DFT results

amorphous SiO2 with 4.1 OH per nm², reaction O-H* + Ru(tmm)(CO)3 → O-Ru(CO)3(tmm·H)* (Ru(tmm)(CO)3 = tricarbonyl(trimethylenemethane)ruthenium) at a full inhibitor layer of CF3COOH (bound by CF3COOH + OH* → C2O2F3* + H2O; 3.4 per nm²), less one molecule per cell,, 1.45 nm² cell, gas at 10 Pa by transition-state theory on rev-vdW-DF2//r2SCAN+rVV10 (remark: not checked against measurements; from a constrained structure, not a true saddle; one patch of a glass that a learned potential made; the slab has a lower form; with estimated vibrations) => Arrhenius activation energy of the reaction from the adsorbed state at 250 °C 1.24 eV, log10 of the rate constant from the adsorbed state in s⁻¹ at 250 °C 0.0, base-10 logarithm of the reverse rate coefficient in s⁻¹ at 250 °C 5.1, base-10 logarithm of the per-site forward rate in s⁻¹ at 250 °C, assuming no reverse reaction -9.3
bare W(110) surface, reaction [C5H7O2]* + HfCp2Me2 → Me* + [C5H7O2]Hf(C5H5)2Me* (HfCp2Me2 = bis(cyclopentadienyl)dimethylhafnium) at a full inhibitor layer of acetylacetone (enol) (bound by Hacac → C5H7O2* + ½ H2; 2.7 per nm²), 1.48 nm² periodic slab, gas held at 10 Pa by transition-state theory on optB88-vdW//r2SCAN+rVV10 (remark: not checked against measurements; an unconfirmed saddle; with estimated vibrations) => Arrhenius activation energy of the reaction from the adsorbed state at 250 °C 2.12 eV, log10 of the rate constant from the adsorbed state in s⁻¹ at 250 °C -10.4, base-10 logarithm of the reverse rate coefficient in s⁻¹ at 250 °C -2.4, log10 γ (γ = reaction probability per collision) at 250 °C -21.6
bare Ru(0001) surface, reaction HfCp(NMe2)3 → C11H22HfN3* + H* (by C-H scission; HfCp(NMe2)3 = (cyclopentadienyl)tris(dimethylamido)hafnium) at a full inhibitor layer of bis(dimethylamino)dimethylsilane (bound by SiMe2(NMe2)2 → SiC6H17N2* + ½ H2; 1.9 per nm²), 1.57 nm² periodic slab, gas held at 10 Pa by transition-state theory on optB88-vdW//r2SCAN+rVV10 (remark: not checked against measurements; an unconfirmed saddle; the inhibitors move aside, over an unknown barrier; with estimated vibrations) => Arrhenius activation energy of the reaction from the adsorbed state at 250 °C 1.03 eV, log10 of the rate constant from the adsorbed state in s⁻¹ at 250 °C -1.5, base-10 logarithm of the reverse rate coefficient in s⁻¹ at 250 °C 7.6, log10 γ (γ = reaction probability per collision) at 250 °C -12.5
bare Cu(111) surface, reaction Hf(NMe2)4 → Hf(NMe2)3* + NMe2* (Hf(NMe2)4 = tetrakis(dimethylamido)hafnium) at a full inhibitor layer of benzotriazole (bound by benzotriazole → C6H4N3* + ½ H2; 4.7 per nm²), 1.48 nm² periodic slab, gas held at 10 Pa by transition-state theory on r2SCAN+rVV10 (remark: not checked against measurements; a surface atom is drawn up, over an unknown barrier; from a constrained structure, not a true saddle; with estimated vibrations) => Arrhenius activation energy of the reaction from the adsorbed state at 250 °C 3.76 eV, log10(A / s⁻¹) for the reaction from the adsorbed state at 250 °C 9.9, log10 of the rate constant from the adsorbed state in s⁻¹ at 250 °C -26.3, log10 γ (γ = reaction probability per collision) at 250 °C -39.7
amorphous Al2O3 surface with an OH density of 7.2 nm⁻², reaction [C4H12NSi]* + Mo(MeCp)(CO)2(NO) → [C4H12NSi]Mo(MeCp)(CO)(NO)* + CO (Mo(MeCp)(CO)2(NO) = dicarbonyl(methylcyclopentadienyl)(nitrosyl)molybdenum) at a full inhibitor layer of bis(dimethylamino)dimethylsilane (bound by SiMe2(NMe2)2 + H* → SiC4H12N* + C2H7N; 1.8 per nm²), 1.11 nm² periodic slab, gas held at 10 Pa by transition-state theory on HSE06-D3(BJ)//r2SCAN+rVV10 (remark: not checked against measurements; an unconfirmed saddle; one patch of a glass that a learned potential made; the slab has a lower form; with estimated vibrations) => Arrhenius activation energy of the reaction from the adsorbed state at 250 °C 2.07 eV, log10 of the rate constant from the adsorbed state in s⁻¹ at 250 °C -8.6, base-10 logarithm of the reverse rate coefficient in s⁻¹ at 250 °C 4.3, log10 γ (γ = reaction probability per collision) at 250 °C -21.1
amorphous Si3N4 with 4.3 NH2 and 4.3 NH per 100 Å² of surface, reaction [C6H4N3]* + HfCp(NMe2)3 → NMe2* + [C6H4N3]Hf(C5H5)(NMe2)2 (HfCp(NMe2)3 = (cyclopentadienyl)tris(dimethylamido)hafnium) at a full inhibitor layer of benzotriazole (bound by benzotriazole + NH2* → C6H4N3* + NH3; 3.4 per nm²), 1.16 nm² periodic slab, gas held at 10 Pa by transition-state theory on rev-vdW-DF2//r2SCAN+rVV10 (remark: not checked against measurements; from a constrained structure, not a true saddle; its edge-sharing tetrahedra may be unusually reactive; one patch of a glass that a learned potential made; the slab has a lower form; with estimated vibrations) => Arrhenius activation energy of the reaction from the adsorbed state at 250 °C 5.10 eV, log10 of the rate constant from the adsorbed state in s⁻¹ at 250 °C -38.1, log10 γ (γ = reaction probability per collision) at 250 °C -51.8
clean TiN(100), reaction HfCl4 → HfCl3* + Cl* at a full inhibitor layer of pyridine (bound by pyridine → C5H4N* + ½ H2; 4.5 per nm²), 1.78 nm² periodic slab, gas held at 10 Pa by transition-state theory on optB88-vdW//r2SCAN+rVV10 (remark: not checked against measurements; from a constrained structure, not a true saddle; other bonds change too; the inhibitors move aside, over an unknown barrier; the top may be a constrained point on the way into the layer; with estimated vibrations) => Arrhenius activation energy of the reaction from the adsorbed state at 250 °C 1.93 eV, log10 of the rate constant from the adsorbed state in s⁻¹ at 250 °C -5.6, base-10 logarithm of the reverse rate coefficient in s⁻¹ at 250 °C 1.6, base-10 logarithm of the per-site forward rate in s⁻¹ at 250 °C, assuming no reverse reaction -14.1
amorphous TiO2 surface with an OH density of 4.1 nm⁻², reaction O-H* + HfCpCl3 → O-Hf(C5H5)Cl2* + HCl (HfCpCl3 = trichloro(cyclopentadienyl)hafnium), 1.46 nm² periodic slab, gas held at 10 Pa by transition-state theory on rev-vdW-DF2//r2SCAN+rVV10 (remark: this method missed its lab check on sticking probabilities; one patch of a glass that a learned potential made; with estimated vibrations) => Arrhenius activation energy of the reaction from the adsorbed state at 250 °C 0.44 eV, log10 of the rate constant from the adsorbed state in s⁻¹ at 250 °C 8.8, base-10 logarithm of the reverse rate coefficient in s⁻¹ at 250 °C 11.2, log10 γ (γ = reaction probability per collision) at 250 °C 0.0